Simulation summary

formula; symmetry; case; method; remark; result
ZnSe (F-43m) with a substitutional bromine concentration of 1.4×10²¹ cm⁻³ (6.25% of the selenium sublattice); -; periodic charge-neutral doping, pristine r2SCAN lattice constants, SOC not included; r²SCAN; not checked against measurements; impurity scattering potential for electrons (rms matrix element times cell volume) at q = 1.11 Å⁻¹ and 1.25 eV from the conduction band edge 24 eV Å³
a single Cu adatom at an A step (with a square microfacet) of Au(111); -; -; RPBE; -; ΔE(terrace → step foot) -0.586 eV
low-density non-crystalline InGaZnO4 (mass density 5.24 g/cm³); -; "O atom (bonded to 2 In and 2 Zn; 3.05 Å from the defect) at an O vacancy with one H 2.8 Å away (charge -1; as H on metal; the missing O was bonded to 2 Ga and 2 Zn; the metals nearest to the vacant site are Ga at 1.5 Å, Ga at 1.6 Å, Zn at 2.5 Å, Zn at 2.8 Å and Ga at 3.6 Å)"; r²SCAN; "such values missed their lab check; a learned potential made the glass; metals trap two of the electrons, and in HSE06 such forms are almost never as stable as charge +1"; "C_Q (e²qQ/h) of ¹⁷O 6.27 MHz; electric field gradient asymmetry parameter 0.35"
a bilayer of HfSSe (Se-Hf-S from the bottom) on HfSSe (S-Hf-Se from the bottom) sliding from AbC AcB to AbC BaC stacking; -; sites lettered from the bottom, anions in capitals; rev-vdW-DF2; "the same calculation in r2SCAN+rVV10 missed its lab check; sensitive to the choice of valence shells"; Frenkel–Kontorova soliton width for a shear wall 4.37 nm
bixbyite indium oxide; Ia-3; Ti dopant on an In site complexed with interstitial O, charge -1, on the In site with 6 O at 2.13 to 2.23 Å, atom: Ti with 7 O at 1.81 to 2.61 Å, part of the defect; r²SCAN; -; QTAIM atomic charge of Ti in the ground state 2.28 e
short-circuited TiN(111)/wz-Al0.67Sc0.33N(0001)/TiN(111) heterostructure with each electrode terminated by its Ti plane; -; 8 cation planes thick, ordered alloy with zigzag chains of the rarer cation, rock-salt TiN strained to fit the film, abrupt single-domain model, polarized from bottom to top, with one added N atom in the bottom electrode, one per 55 Å², neutral cell, planes counted from the interface that the polarization points away from; r2SCAN+rVV10; "not checked against measurements; the electrode is strained by up to 5.6%; an electrode reconstructed; the added atom left the layer that it was put in"; "average Bader charge of the cations in cation plane 1 2.15 e; average Bader charge of the cations in cation plane 2 2.23 e; average Bader charge of the cations in cation plane 3 2.23 e; average Bader charge of the cations in cation plane 4 2.23 e; average Bader charge of the cations in cation plane 5 2.23 e; average Bader charge of the cations in cation plane 6 2.23 e"
interstitial C near the interface of SiO2 on 4H-SiC(11-20); -; 6.3 Å into the 4H-SiC from interface 2, bonded to 1 C + 2 Si at charge +2, bonded to 1 C + 3 Si at charge -2; HSE; "one site in one model; this method missed its lab check"; isotropic C-13 hyperfine coupling of the atom with the largest spin density, charge state 0 18.2 MHz
Ir(111)/Pca2_1-Hf0.5Zr0.5O2(111)/Ir(111) junction in short circuit; -; 6 cation planes thick, ordered alloy, fcc Ir strained to fit the film, abrupt single-domain model, polarization counted from cubic fluorite, with 1 O added for each outermost cation at its top interface, at the bottom electrode; LDA on r2SCAN+rVV10 geometries; "the same calculation in r2SCAN+rVV10 missed its lab check; includes any change in the interface's bonding"; ΔΦ_B for electrons (P away from electrode − P toward electrode) -0.11 eV
Pmc21 MgZnO2 doped with 2.6×10^21 cm^-3 Al on Zn sites (12.5% substitution); -; ordered alloy supercell, periodic charge-neutral doping, pristine r2SCAN lattice constants, SOC not included; r²SCAN; not checked against measurements; "carrier group velocity at the Fermi surface divided by that of the pristine host band, corrected for the array's zone folding 0.99; spectral weight of the band crossing E_F after unfolding 97 %; relative Al weight in the band's Fermi-surface states 1.5 %; contribution of the replaced host atom to the band at the Fermi surface before doping 3.9 %"
c-boron nitride; -; migration of the F_{N}–Va_{N} pair, path: the lowest for long-range travel, charge +3; r²SCAN; "the pair may not be bound; a rival form or path lies close; not checked against measurements"; "lowest principal component of the activation elastic dipole tensor, transition state minus the orientation average of the ground state (positive if the crystal expands) -8.9 eV; intermediate principal value of the saddle-point elastic dipole tensor relative to the orientation-averaged ground state (positive = expansive) -1.6 eV; largest principal value of the saddle-point elastic dipole tensor relative to the orientationally averaged ground-state dipole tensor (positive for lattice expansion) 35.4 eV"
adsorbate-free Co (0001) facet; -; "C atom (in CO; bonded to O, and to 3 Co of the surface) of the adsorbed product of the step Mo(CO)6 → Mo(CO)5* + CO*, areal coverage of 1.19 per square nanometer"; r2SCAN+rVV10; the product may have lower forms; "carbon–oxygen bond length 1.18 Å; shortest adsorbate–surface C–Co distance 1.95 Å; longest C–Co bond length to the surface 2.01 Å; height relative to the topmost heavy atom of the surface before adsorption 1.5 Å"
silicon; -; substitutional Au complexed with substitutional Sn, charge +1, spin 1, about C3v symmetry, nucleus: Sn with 3 Si at 2.54 Å and 1 Au at 2.70 Å, part of the defect, 2.7 Å from the atom with the most spin; DD-PBE0 on HSE06 geometries; "the ground state is unsure; rough, as it's sensitive to the k-mesh; the isotropic part lacks core polarization"; "¹¹⁹Sn isotropic hyperfine parameter 49.2 MHz; ¹¹⁹Sn dipolar hyperfine coupling T (A∥ = a_iso + 2T) 3.61 MHz"
molybdenum phosphide; P-6m2; freestanding 3.02-nm-thick (0001)-oriented thin film, 19 atomic layers thick, Mo-terminated top and bottom, top side covered with 5.5 ordered N adatoms per nm²; PBEsol on rescaled r2SCAN geometries; this method missed its lab check on elements' work functions; WF (avg. of top and bottom faces) 4.52 eV
a Si dangling bond (backed by three O) near the interface of SiO2 on Si(110); -; 4.3 Å into the amorphous SiO2 from interface 2, total charge 0, reaction: Si• + H2O → Si-OH + H; LC-ωPBE; "one path at one site in one model; an end point may not be fully relaxed; the climb out of an intermediate well exceeds this barrier; more than one step, with one saddle converged; not checked against measurements"; back-reaction barrier, E_b,rev 0.90 eV
4H-silicon carbide; P63mc; B dopant on a C site complexed with a vanadium dopant on a Si site, 4H polytype, charge -1, spin 1/2, on the quasi-cubic site of C and the quasi-cubic site of Si, about Cs symmetry, nucleus: C with 3 Si at 1.85 to 1.86 Å and 1 V at 1.97 Å, 1.97 Å from the atom with the most spin, mean of 2 alike; r2SCAN on HSE06 geometries; "a mean over unlike nuclei or directions; sensitive to the k-mesh"; integrated spin magnetization in the atom's Voronoi volume -0.003 electrons
amorphous In-Ga-Zn oxide (In:Ga:Zn = 2:3:1); -; "O atom (bonded to 2 In and 1 Ga; 3.34 Å from the defect) at an O vacancy (charge 0; the missing O was bonded to 1 In and 2 Ga; nearest metals Ga at 1.6 Å, Ga at 1.6 Å, In at 2.3 Å, Ga at 3.5 Å and Ga at 3.8 Å)"; LAK on r2SCAN geometries; "such values missed their lab check; a learned potential made the glass"; C_Q (e²qQ/h) of ¹⁷O -3.34 MHz
amorphous indium zinc oxide with an atomic In:Zn ratio of 1:5; -; "O atom (bonded to 4 Zn; 3.12 Å from the defect) at an O vacancy (charge +2; the missing O was bonded to 4 Zn; nearest metals Zn at 2.2 Å, Zn at 2.2 Å, Zn at 2.3 Å, Zn at 2.6 Å and In at 2.9 Å)"; LAK on r2SCAN geometries; "such values missed their lab check; a learned potential made the glass"; C_Q (e²qQ/h) of ¹⁷O 1.83 MHz
complex formation in aqueous solution according to [Ag(C2H3N3)(H2O)2]⁺ + C2H3N3 ⇄ [Ag(C2H3N3)2]⁺ + 2 H2O; -; ligand, in any protonation state: 1,2,4-triazole; PBE0-D3(BJ)/SMD//B3LYP-D4 with 12 explicit outer waters; "the same calculation in ωB97M-V/SMD missed its lab check; the method's mean absolute error on like measurements is 3.3 log units"; log₁₀ K_bind (25 °C) 6.3
CHCNH adsorbed on θ-CuAl2(101) (Al/Cu-terminated); -; -; rev-vdW-DF2; this method missed its lab check; formation energy relative to CH4(g), NH3(g) and H2(g) 2.99 eV
substitutional Ta at the Co site of the coincident-site heterointerface between Si-terminated CoSi2(111) and a two-layer graphene stack; -; solute coverage of one atom per 1.10 nm², surface unit cells matched 3:7, relative rotation 10.9°, 0.1% and 0.1% strain on graphene; r2SCAN+rVV10; "not checked against measurements; an idealized interface, with no sites tried inside the graphene; a lower, rearranged form isn't counted"; segregation energy from its most stable form, off the lattice sites beside an empty Co site, in bulk CoSi2 (negative if bound) (most stable site) -0.72 eV
α-cristobalite SiO2(101) surface with 4.9 single silanol groups per nm²; -; "C atom (in C10H25HfN2O; bonded to 3 H and N; C-N 1.45 Å) of the adsorbed product of the step O-Hf(NEtMe)3* + tBuOH → O-Hf(NEtMe)2(OtBu)* + HNEtMe (earlier: Hf(NEtMe)4 binds at O-H and loses NEtMe as HNEtMe), areal coverage of 0.61 per square nanometer"; r2SCAN ΔSCF on r2SCAN+rVV10 geometries; "not checked against measurements; the product may have lower forms"; "C 1s core-level shift (CLS) vs. C bonded to 3 H and N in gas-phase TEMAH, averaged over 4 such atoms 0.13 eV; initial-state contribution to the C 1s core-level binding-energy shift relative to C bonded to 3 H and N in gaseous Hf(NEtMe)4, averaged over 4 such atoms 0.59 eV; final-state (screening) contribution to the C 1s core-level shift relative to C bonded to 3 H and N in gaseous Hf(NEtMe)4, a mean over 4 such atoms -0.46 eV"
Si2H6 adsorbed on Si-terminated TaSi2(10-12) precovered with 7.9 Br per nm²; -; 1.53 nm² cell; RPBE//rev-vdW-DF2; "the same calculation in rev-vdW-DF2 missed its lab check on clean surfaces; the surface itself rearranges; it may split as it lands; the layer has a lower arrangement that the search missed; may include a further rebuilding of the surface"; surface binding energy of the adsorbate, E_b (negative if bound) 0.17 eV
wurtzite GaN; P63mc; Li on Ga's site next to interstitial H, charge 0, spin 1/2, about Cs symmetry, nucleus: N with 4 Ga at 1.94 to 1.96 Å, 3.0 Å from the atom with the most spin, mean of 2 alike; r2SCAN on HSE06 geometries; in a test radical the isotropic part was over 25% off the all-electron value; "¹⁴N Fermi contact hyperfine constant 4.46 MHz; ¹⁴N dipolar HFCC A_dip (A∥ = A_iso + 2A_dip) 3.14 MHz"
Mg grain boundary diffusion along the Σ9 (221)[1-10] symmetric tilt boundary in fcc Cu; -; -; RPBE; the same calculation in r2SCAN missed its lab check; "E_m of the substitutional Mg–Cu vacancy pair along [1-10] 0.70 eV; E_m of the substitutional Mg–Cu vacancy pair along [11-4] 1.11 eV"